free-standing (011) slab of polar orthorhombic (Pca21) ZrO₂ with 8 cation layers, P ∥ c, 4 H₂O(ads) per face, 38 Å² cell; r2SCAN+rVV10 (remark: not checked against measurements); mean nearest-neighbor cation–anion distance in cation layer 7 from the polarization's positive face 2.137 angstrom; mean nearest-neighbor cation–anion distance in cation layer 8 from the polarization's positive face 2.133 angstrom
free-standing Hf₀.₅Zr₀.₅O₂ slab (parent phase: monoclinic P21/c, orientation: (110), cation layers: 8), Hf/Zr alternating plane by plane, εxx = εyy = -1.5%, unpassivated; r2SCAN+rVV10 (remark: not checked against measurements); mean metal–ligand bond distance ⟨d⟩ in metal layer 7 numbered from the termination with the higher vacuum level 2.120 angstrom; mean metal–ligand bond distance ⟨d⟩ in metal layer 8 numbered from the termination with the higher vacuum level 2.061 angstrom
a free-standing (011) film of 8 cation layers cut from polar orthorhombic (Pca21) HfO2, polar axis c, with 3 H2O taken up on each face and 1 × (H⁺ taken off on the positive face and H⁺ added on the negative face) per 37 Å² cell; r2SCAN+rVV10 (remark: not checked against measurements); mean nearest-neighbor cation–anion distance in cation layer 7 from the polarization's positive face 2.130 angstrom; mean nearest-neighbor cation–anion distance in cation layer 8 from the polarization's positive face 2.109 angstrom